DFT results

r2SCAN predicts that In4Pd4Sc3 [Immm] has a Pd–In nearest-neighbor distance of 2.74 Å and a Sc–Pd nearest-neighbor distance of 2.82 Å.